Simulation summary

Calculations on tantalum incorporated on the hafnium sublattice in m-hafnium oxide (spin state with total moment 1 μB for defect charge 0 and 2 μB for defect charge -1) with HISS (remark: such values missed their lab check) yield a reorganization energy in charge state 0, from the optimized geometry of charge state -1 of 0.94 eV, a Huang–Rhys factor S for relaxation in charge state 0 from the geometry of charge state -1 of 17, an effective mode energy in charge state 0, one-dimensional 0/-1 configuration coordinate of 50 meV, a reorganization energy in charge state -1, from the optimized geometry of charge state 0 of 0.88 eV, a Huang–Rhys factor S for relaxation in charge state -1 from the geometry of charge state 0 of 16 and an effective mode energy in charge state -1, one-dimensional 0/-1 configuration coordinate of 48 meV. Calculations on a silver interstitial in α-quartz silica [P3₂21, trigonal] (μ_tot(q = 0) = 1 μB, μ_tot(q = -1) = 0 μB, q = 0 in a metastable atomic configuration) with DD-r2SCAN (remark: one charge is never the lowest (negative U); such values missed their lab check) yield a reorganization energy in charge state 0, from the optimized geometry of charge state -1 of 1.20 eV, a Huang–Rhys factor S for relaxation in charge state 0 from the geometry of charge state -1 of 29, an effective mode energy in charge state 0, one-dimensional 0/-1 configuration coordinate of 32 meV, a reorganization energy in charge state -1, from the optimized geometry of charge state 0 of 1.32 eV, a Huang–Rhys factor S for relaxation in charge state -1 from the geometry of charge state 0 of 30 and an effective mode energy in charge state -1, one-dimensional 0/-1 configuration coordinate of 36 meV. With HSE06, we obtain for a carbon interstitial in diamond-cubic germanium [Fd3̄m, cubic] (spin state with total moment 1 μB for defect charge +1 and 0 μB for defect charge 0) (remark: the spin is unsure; such values missed their lab check) a reorganization energy in charge state +1, from the optimized geometry of charge state 0 of 0.26 eV, a Huang–Rhys factor S for relaxation in charge state +1 from the geometry of charge state 0 of 13, an effective mode energy in charge state +1, one-dimensional +1/0 configuration coordinate of 20 meV, a reorganization energy in charge state 0, from the optimized geometry of charge state +1 of 0.13 eV, a Huang–Rhys factor S for relaxation in charge state 0 from the geometry of charge state +1 of 9.2 and an effective mode energy in charge state 0, one-dimensional +1/0 configuration coordinate of 14 meV. Calculations on the vacancy-arsenic pair (V_{Ga}–As_{N}) in α-gallium nitride (spin state with total moment 1 μB for defect charge 0 and 0 μB for defect charge -1) with DD-r2SCAN (remark: the same atoms are lower as another defect; it has rearranged away from the named sites; one charge is never the lowest (negative U); such values missed their lab check) yield a reorganization energy in charge state 0, from the optimized geometry of charge state -1 of 1.49 eV and a reorganization energy in charge state -1, from the optimized geometry of charge state 0 of 1.15 eV. Calculations on antisite nitrogen on the silicon sublattice in beta-silicon nitride [P6₃/m, hexagonal] (spin state with total moment 1 μB for defect charge +2 and 0 μB for defect charge +1) with HSE06 (remark: a lower electronic state was found; such values missed their lab check) yield a reorganization energy in charge state +1, from the optimized geometry of charge state +2 of 1.34 eV. With HSE06, we obtain for the hydrogen-gold pair (Hᵢ–Au_{Si}) in diamond cubic silicon (spin state with total moment 1 μB for defect charge -1 and 0 μB for defect charge -2) (remark: such values missed their lab check) a reorganization energy in charge state -1, from the optimized geometry of charge state -2 of 0.14 eV, a Huang–Rhys factor S for relaxation in charge state -1 from the geometry of charge state -2 of 9.3, an effective mode energy in charge state -1, one-dimensional -1/-2 configuration coordinate of 15 meV, a reorganization energy in charge state -2, from the optimized geometry of charge state -1 of 0.14 eV, a Huang–Rhys factor S for relaxation in charge state -2 from the geometry of charge state -1 of 9.2 and an effective mode energy in charge state -2, one-dimensional -1/-2 configuration coordinate of 16 meV. With HISS, we obtain for interstitial H in alpha-Al2O3 [R-3c] (net spin 0 μB at charge +1 and 1 μB at charge 0) (remark: one charge is never the lowest (negative U); such values missed their lab check) a reorganization energy in charge state +1, from the optimized geometry of charge state 0 of 4.64 eV. Calculations on the gallium vacancy in β-gallium oxide (4-coordinate Ga site, mean Ga–O bond length 1.84 Å, spin-only moments 2 μB (charge -1) and 1 μB (charge -2), charge -1 in a higher-lying local minimum) with HSE06 (remark: one charge is never the lowest (negative U); such values missed their lab check) yield a reorganization energy in charge state -1, from the optimized geometry of charge state -2 of 1.09 eV, a Huang–Rhys factor S for relaxation in charge state -1 from the geometry of charge state -2 of 26, an effective mode energy in charge state -1, one-dimensional -1/-2 configuration coordinate of 35 meV, a reorganization energy in charge state -2, from the optimized geometry of charge state -1 of 1.35 eV, a Huang–Rhys factor S for relaxation in charge state -2 from the geometry of charge state -1 of 30 and an effective mode energy in charge state -2, one-dimensional -1/-2 configuration coordinate of 40 meV. With HISS, we obtain for the vacancy-vacancy pair (V_{O}–V_{Ga}) in IGZO (InGaZnO₄) [P2/m, monoclinic] (ordered-cation cell, O site, neighbours 2 Ga + 2 Zn, d_avg = 2.03 Å, M = 1 μB (q = +2), M = 2 μB (q = +1), metastable at q = +1) (remark: one charge is never the lowest (negative U); such values missed their lab check) a reorganization energy in charge state +2, from the optimized geometry of charge state +1 of 1.61 eV, a Huang–Rhys factor S for relaxation in charge state +2 from the geometry of charge state +1 of 64, an effective mode energy in charge state +2, one-dimensional +2/+1 configuration coordinate of 23 meV, an effective mode energy in charge state +1, one-dimensional +2/+1 configuration coordinate of 21 meV and a free-to-bound emission linewidth at 0 K (hole capture in charge state +1) of 0.53 eV. With HISS, we obtain for Re on Zr's site in monoclinic ZrO2 [P21/c] (net spin 1 μB at charge +2 and 2 μB at charge +1) (remark: such values missed their lab check) a reorganization energy in charge state +2, from the optimized geometry of charge state +1 of 1.05 eV, a Huang–Rhys factor S for relaxation in charge state +2 from the geometry of charge state +1 of 20, an effective mode energy in charge state +2, one-dimensional +2/+1 configuration coordinate of 45 meV, a reorganization energy in charge state +1, from the optimized geometry of charge state +2 of 1.12 eV, a Huang–Rhys factor S for relaxation in charge state +1 from the geometry of charge state +2 of 23 and an effective mode energy in charge state +1, one-dimensional +2/+1 configuration coordinate of 43 meV. With HSE06, we obtain for interstitial Rh in 4H-SiC [P63mc] (net spin 2 μB at charge +1 and 1 μB at charge 0, in a metastable form at charge 0) (remark: the spin is unsure; such values missed their lab check) a reorganization energy in charge state +1, from the optimized geometry of charge state 0 of 0.83 eV and a reorganization energy in charge state 0, from the optimized geometry of charge state +1 of 1.24 eV. Calculations on silver incorporated on the titanium sublattice in rutile (titanium dioxide) (spin state with total moment 1 μB for defect charge -2 and 0 μB for defect charge -3) with HSE06 (remark: depends on the cell's size; such values missed their lab check) yield a reorganization energy in charge state -2, from the optimized geometry of charge state -3 of 0.81 eV, a Huang–Rhys factor S for relaxation in charge state -2 from the geometry of charge state -3 of 17, an effective mode energy in charge state -2, one-dimensional -2/-3 configuration coordinate of 39 meV, a reorganization energy in charge state -3, from the optimized geometry of charge state -2 of 0.84 eV, a Huang–Rhys factor S for relaxation in charge state -3 from the geometry of charge state -2 of 19 and an effective mode energy in charge state -3, one-dimensional -2/-3 configuration coordinate of 36 meV.